Computed values

Calculations on CaAuBi (space group F-43m) (r2SCAN structure) with HSE06 + Boltzmann transport with a constant mean free path (remark: the same calculation in r2SCAN missed its lab check; without dispersion, so weakly bound layers or chains may lie too far apart; its Fermi surface is small, so slight doping could change this greatly) yield an ordinary RH at 295 K (low-field limit, negative if electron-like) of -185 ×10⁻¹⁰ m³/C. Calculations on the gas-phase dissociation SiCl(NMe2) → SiCl + NMe2 with ωB97M-V//ωB97X-D3(BJ) (remark: not checked against measurements) yield a ΔE_diss(0 K) of 4.08 eV.